Relaxed structures from a DFT study of Fe on Ga's site next to interstitial N in GaN (P63mc)

They can include metastable forms, forms that only their symmetry keeps from distorting, and reference structures, such as a clean host or a free molecule. Many lattices were held, and may come from another functional. Learned potentials proposed many of the starting structures, and made any amorphous part.

A supercell with the defect (1 Fe, 77 Ga and 79 N atoms, charge +1, net moment 5 μB), relaxed in HSE06:
157
Lattice="11.1438 -2.7574 5.1846 -1.592 -8.2721 10.3692 6.3679 -5.5148 -10.3692" pbc="T T T"
N 7.969 -6.402 -8.404
Ga 6.332 -6.948 -7.619
N 12.734 -7.352 -5.822
N 9.547 -7.348 -5.811
N 4.773 -4.571 -5.818
N 6.371 -7.277 -5.741
Ga 6.363 -9.165 -5.204
Ga 9.561 -9.182 -5.172
Ga 11.149 -6.43 -5.179
Ga 4.744 -6.397 -5.141
Ga 7.99 -6.401 -5.132
N 6.37 -9.185 -3.251
N 9.548 -9.19 -3.228
N 12.729 -9.185 -3.228
N 15.862 -9.067 -3.221
N 4.768 -6.425 -3.206
N 7.966 -6.429 -3.199
N 11.136 -6.434 -3.226
N 3.197 -3.667 -3.238
N 6.37 -3.675 -3.224
Ga 4.781 -10.111 -2.604
Ga 7.955 -10.108 -2.598
Ga 11.141 -10.113 -2.597
Ga 14.324 -10.098 -2.591
Ga 6.366 -7.352 -2.593
Ga 9.555 -7.354 -2.578
Ga 12.727 -7.347 -2.59
Ga 15.876 -7.252 -2.587
Ga 4.782 -4.587 -2.582
Ga 7.957 -4.592 -2.578
N 6.366 -12.878 -0.634
N 4.785 -10.116 -0.649
N 7.957 -10.114 -0.648
N 11.143 -10.117 -0.647
N 14.337 -10.108 -0.64
N 3.199 -7.371 -0.643
N 6.37 -7.357 -0.642
N 9.555 -7.355 -0.626
N 12.738 -7.351 -0.632
N 4.786 -4.596 -0.631
N 7.962 -4.591 -0.63
N 11.143 -4.596 -0.632
N 3.177 -1.843 -0.63
Ga 11.142 -11.952 -0.003
Ga 4.778 -11.947 -0.002
Ga 7.962 -11.949 -0.008
Ga 14.323 -11.946 -0.003
Ga 3.194 -9.207 -0.008
Ga 6.371 -9.193 -0.005
Ga 9.552 -9.201 -0.014
Ga 12.733 -9.199 -0.017
Ga 4.782 -6.44 -0.005
Ga 7.956 -6.432 -0.009
Ga 11.145 -6.433 0.002
Ga 14.326 -6.414 -0.003
Ga 3.2 -3.68 -0.014
Ga 6.375 -3.672 0.004
Ga 9.552 -3.676 0.004
Ga 1.592 -0.923 0.004
N 14.331 -11.954 1.948
N 7.978 -11.936 1.946
N 3.199 -9.223 1.947
N 6.376 -9.189 1.95
N 9.556 -9.203 1.938
N 12.741 -9.212 1.935
N 1.634 -6.527 1.94
N 7.954 -6.426 1.944
N 3.198 -3.68 1.948
N 9.541 -14.712 1.959
N 11.145 -11.954 1.95
N 4.784 -11.941 1.956
N 4.781 -6.437 1.953
N 11.15 -6.439 1.974
N 6.38 -3.672 1.957
N 9.555 -3.672 1.959
Ga 9.527 -7.371 2.54
Ga 12.771 -7.379 2.533
Ga 9.557 -12.87 2.593
Ga 12.738 -12.868 2.588
Ga 6.398 -12.813 2.598
Ga 4.792 -10.11 2.596
Ga 7.966 -10.105 2.587
Ga 11.146 -10.117 2.581
Ga 14.33 -10.123 2.593
Ga 3.225 -7.413 2.594
Ga 6.373 -7.355 2.587
Ga 1.801 -4.771 2.64
Ga 4.814 -4.6 2.594
Ga 7.969 -4.593 2.594
Ga 11.145 -4.58 2.575
Ga 3.18 -1.838 2.613
Ga 6.367 -1.834 2.595
N 14.33 -15.623 4.547
N 9.551 -12.867 4.546
N 12.738 -12.866 4.54
N 1.59 -10.096 4.544
N 4.777 -10.104 4.548
N 7.955 -10.112 4.54
N 11.148 -10.113 4.538
N 3.184 -7.352 4.546
N 6.364 -7.353 4.541
N 9.521 -7.379 4.504
N 12.788 -7.395 4.493
N 1.593 -4.593 4.534
N 4.775 -4.593 4.545
N 6.372 -12.855 4.55
N 7.965 -4.592 4.552
N 11.141 -4.618 4.563
Ga 11.161 -6.504 4.876
Ga 12.732 -14.7 5.179
Ga 11.145 -11.954 5.18
Ga 4.779 -11.937 5.194
Ga 7.966 -11.943 5.191
Ga 3.185 -9.191 5.191
Ga 6.368 -9.19 5.186
Ga 9.548 -9.215 5.175
Ga 12.754 -9.229 5.168
Ga 1.587 -6.447 5.195
Ga 4.775 -6.434 5.184
Ga 7.948 -6.43 5.172
Ga 6.369 -3.672 5.189
Ga 9.547 -3.666 5.196
N 11.245 -6.948 6.917
N 12.7 -14.666 7.132
N 7.952 -11.961 7.142
N 11.133 -11.951 7.133
N 9.526 -9.254 7.125
N 3.178 -9.191 7.143
N 6.358 -9.195 7.139
N 1.586 -6.433 7.139
N 4.762 -6.434 7.135
N 7.919 -6.429 7.124
N 10.651 -5.971 7.43
Ga 9.547 -12.871 7.78
Ga 12.723 -12.846 7.775
Ga 1.59 -10.107 7.779
Ga 4.769 -10.11 7.781
Ga 7.934 -10.133 7.784
Ga 11.137 -10.128 7.774
Ga -0.003 -7.351 7.781
Ga 3.177 -7.354 7.778
Ga 6.342 -7.359 7.776
Fe 9.473 -7.424 7.781
N 4.772 -10.109 9.735
N 7.955 -10.112 9.736
N 11.142 -10.109 9.726
N 3.181 -7.357 9.731
N 6.367 -7.353 9.728
N 9.555 -7.36 9.735
Ga 11.142 -11.946 10.369
Ga 3.183 -9.192 10.373
Ga 6.365 -9.19 10.371
Ga 9.55 -9.201 10.375
N 11.145 -11.946 12.326
N 6.365 -9.191 12.324
N 9.552 -9.194 12.324
Ga 7.957 -10.104 12.963
